Simulation summary

CdGeN2 (space group Pna21), (010) surface, 6.9 Å film | DFT-PBEsol | surface formation energy 1.54 J m⁻²
(100) FeRh2Sn surface (space group #139), 8.2 Å slab | DFT-r2SCAN | avg. NN distance rNN 2.641 Å | distance between the top and bottom atomic planes of the slab 6.639 Å | minimum distance between any two atoms 2.575 Å
B11 TiAg (space group P4/nmm), V substituting for Ti, 1 in 16 | DFT-r2SCAN | unit-cell parameter a 2.893 Å | length of lattice vector c 8.129 Å | ⟨dNN⟩ (dopant site, 12-fold coordination) 2.846 Å | change in average atomic volume -0.770 %
LiCu2Si (space group Fm-3m), Fe substituting for Cu, 1 in 16 | DFT-PBEsol | substitution energy 0.19 eV
SiO2, (10-11) film, about 14 Å thick, with S for the outermost O | WC | computed VBM–CBM gap 1.14 eV
Tl2ReBr6 (space group #12) | rVV10 (remark: not the ground state) | computed VBM–CBM gap 0.50 eV
La2Pt3Zn4In (space group #115) | r2SCAN+SOC | density of electronic states g(E) within roughly 0.4 eV on either side of the Fermi level 0.526 states/eV per atom
Hf3Zr2S9Te (space group Cm), sheet, 2 layers | rVV10 (remark: doubtful) | electron affinity 5.23 eV
InSb-IV (space group Cmcm), Hf substituting for In (site 1 of 2), 1 in 12 | DFT-PBEsol | unit-cell parameter a 6.002 Å | lattice parameter b 6.135 Å | length of lattice vector c 17.43 Å | ⟨dNN⟩ (dopant site, 8-fold coordination) 3.104 Å | change in average atomic volume -1.843 %
InGa4As5 (space group Cm) | DFT-PBEsol | formation energy -0.28 eV per atom
ordered Mo0.5W1.5S3 (space group #6) | SevenNet-l3i5 (machine-learned potential) | mean atomic volume 16.6 Å3/atom
Nb3TaVN5 (space group #8) | DFT-r2SCAN | formation energy -1.34 eV per atom
MgSc2B6 (space group #191) | PET-MAD-S 1.6 (machine-learned potential) | GH 145.5 GPa | Young's modulus (Voigt–Reuss–Hill average) 330.4 GPa | C11 389.0 GPa | C12 61.67 GPa | C13 35.43 GPa | C33 323.8 GPa
(0001) tin sesquiselenide surface (space group #167), 9.7 Å slab | PET-MAD-S 1.6 (machine-learned potential) | surface formation energy 0.10 J m⁻²
Y2Ir4RhB4 (space group #69) | PBEsol+DMFT | largest screened d-shell local moment in the paramagnetic phase 0.047 μ_B | largest instantaneous d-electron local moment 1.228 μ_B
zircon-type scandium arsenate | DFT-r2SCAN | formation energy -2.50 eV per atom